Calculated properties

InGaZnO4 with an amorphous structure, O atom (bonded to 1 In, 2 Ga and 1 Zn at 1.88 to 2.19 Å), defect-free, quenched sample 6
functional: r2SCAN with semicore states
remark: such values missed their lab check; a learned potential made the glass
quadrupole coupling C_Q of ¹⁷O: -2.27 MHz